Simulation summary

Task: estimate the PBEsol+DMFT result for a neutral Re-site vacancy in trigonal NiRe2O8 (nickel rhenium oxide) (No. 164) (33 atoms/cell).
Answer: largest lasting moment of a d shell in the paramagnet 1.831 μB and largest instantaneous moment of a d shell 1.889 μB

Task: estimate the HSE result for the (11-20) surface plane of hexagonal intermetallic Sc3Zr (No. 187) (6.5 Å slab).
Answer: calculated band gap 0.00 eV

Q: What does r²SCAN give for vanadium incorporated on the Co sublattice in Heusler TiCo2Al (site fraction 1/16) (remark: doubtful)?
A: The substitution energy is 0.98 eV.

Q: What does r²SCAN give for the (11-20) surface of pilsenite (Bi4Te3) (R-3m) (9.0 Å film)?
A: The ionization energy is 4.20 eV.

Q: What does PET-OMat-S (machine-learned potential) give for a neutral Ni-site vacancy (next to 6 Ni and 6 Pt) in monoclinic intermetallic Pt7Ni5 (No. 10) (platinum-rich, 24 atoms/cell)?
A: The formation energy is 1.17 eV.

Q: What does SOGGA give for an ultrathin sheet of monoclinic FeNb2S6 (iron niobium sulfide) (No. 12) (1-layer slab)?
A: The magnetic moment is 0.23 μB per atom.

Task: estimate the GGA-PBEsol result for the (1 0 0) surface plane of TlSe-type In0.5Ga0.5Te (8.3 Å slab).
Answer: surface energy 0.21 J/m²

Task: estimate the r²SCAN result for monoclinic Cd2Pb2PAs3 (No. 5).
Answer: bulk modulus 51 GPa

Task: estimate the SevenNet-0 (machine-learned potential) result for O incorporated on the C sublattice in trigonal Nb2C (niobium carbide) (No. 164) (site fraction 1/9).
Answer: substitution energy -1.30 eV

Task: estimate the EAM (force field) result for tetragonal intermetallic AgCu5 (No. 123).
Answer: elastic constant C44 70.37 GPa, Poisson's ratio (Hill average) 0.348, longitudinal speed of sound in a polycrystal 4.726 km/s, transverse speed of sound in a polycrystal 2.282 km/s and elastic Debye temperature 326.7 K

Task: estimate the PET-MAD-S 1.6 (machine-learned potential) result for Sn substituting for Cu in Au2CuAlTe4 (I-42m) (1 in 4).
Answer: substitution energy -0.24 eV

Q: What does r²SCAN give for a neutral native C interstitial in triclinic Zr3Ta4C7 (zirconium tantalum carbide) (No. 1) (42 atoms/cell)?
A: The largest shift of a host atom is 0.450 Å.

Task: estimate the r²SCAN result for Hf incorporated on the Zr sublattice (next to 6 Te) in a sheet of ordered ZrSe0.5Te1.5 (site fraction 1/12).
Answer: work function 5.00 eV

Q: What does GGA-PBEsol give for tetragonal intermetallic Fe4Pt3Pd (No. 123)?
A: The density of states within about 0.4 eV of the Fermi level is 0.767 states/eV per atom, the spin polarisation near the Fermi level is -34.61 % and the largest spin moment on one atom is 2.923 μB.

Task: estimate the HSE result for orthorhombic ordered GeS0.5Te0.5 (No. 26) (remark: doubtful: the result may have an error that comes from the set-up or the analysis).
Answer: electron effective mass 0.37 electron masses

Q: What does r²SCAN give for Zr substituting for Hf in Hf2Mn3Ga (R-3m) (1 in 8)?
A: The lattice constant a is 4.882 Å, the lattice constant c is 12.51 Å, the mean distance from the doped site to its 16 nearest neighbours is 2.949 Å and the change in volume per atom is 0.268 %.

Q: What does PET-OMat-S (machine-learned potential) give for the (1 1 0) surface plane of tetragonal ordered LaAs0.5Sb0.5 (No. 123) (12.6 Å slab)?
A: The surface energy is 0.47 J/m².

Task: estimate the HISS result for the (001) surface of Cs2IrOCl5 (Cmcm) (17.3 Å film).
Answer: magnetic moment 0.22 μB per atom

Task: estimate the HSE result for the (1 0 0) surface plane of tetragonal intermetallic Rh3Cu (No. 139) (7.5 Å slab).
Answer: work function 5.06 eV

Q: What does HSE give for Re incorporated on the Cu sublattice in Heusler TiCu2Al (x_Re = 6.25%)?
A: The density of states within about 0.4 eV of the Fermi level is 0.316 states/eV per atom.

Task: estimate the SOGGA11 result for Cl incorporated on the O sublattice (site 2 of 4) in orthorhombic Sc3AlO6 (scandium aluminum oxide) (No. 36) (site fraction 1/24) (remark: doubtful: it includes the strain energy of another functional's geometry).
Answer: substitution energy 5.18 eV

Q: What does r2SCAN-L give for Pd incorporated on the Ir sublattice in cubic intermetallic MgIrCuAl (No. 216) (site fraction 1/8) (remark: doubtful: it includes the strain energy of another functional's geometry)?
A: The substitution energy is 0.04 eV.

Q: What does MS-PBEl give for the (1 1 0) surface plane of triclinic In6HgTe4 (indium mercury telluride) (No. 2) (4.0 Å slab)?
A: The calculated smallest direct gap is 0.995 eV.

Task: estimate the r2SCAN+rVV10 result for a neutral Al-on-Sc antisite in YSc2Al (P4/mmm) (32-atom cell, from the pure elements).
Answer: formation energy -0.54 eV

Task: estimate the HISS result for the (0 1 0) surface plane of orthorhombic Pb2SnS3 (lead tin sulfide) (No. 59) (6.2 Å slab).
Answer: calculated band gap 1.03 eV

Q: What does WC give for the (0 0 1) surface plane of monoclinic KHgSe (potassium mercury selenide) (No. 12) (14.5 Å slab)?
A: The ionization energy is 3.32 eV.

Q: What does PET-OMat-S (machine-learned potential) give for the (11-20) surface plane of hexagonal Ti2InN (titanium indium nitride) (No. 194) (4.6 Å slab)?
A: The surface energy is 1.75 J/m².

Task: estimate the GGA-PBEsol result for Na incorporated on the Ca sublattice in orthorhombic intermetallic SrCaPb (No. 62) (x_Na = 12.5%).
Answer: calculated gap between filled and empty levels 0.000 eV

Q: What does HSE give for Tl2CdSnCl6 (R3)?
A: The calculated widest gap near the Fermi level is 3.048 eV and the calculated gap between filled and empty levels is 3.048 eV.

Q: What does GAM give for orthorhombic ScAgSnS3 (scandium silver tin sulfide) (No. 63)?
A: The calculated band gap is 0.92 eV.

Q: What does optPBE-vdW give for Ga incorporated on the Pd sublattice in orthorhombic Cs2PdTe2 (cesium palladium telluride) (No. 55) (site fraction 1/8)?
A: The calculated widest gap near the Fermi level is 0.924 eV and the calculated gap between filled and empty levels is 0.000 eV.

Q: What does LDA give for the (1 1 0) surface plane of orthorhombic MgLa2O4 (magnesium lanthanum oxide) (No. 64) (10.0 Å slab)?
A: The electron affinity is 1.91 eV.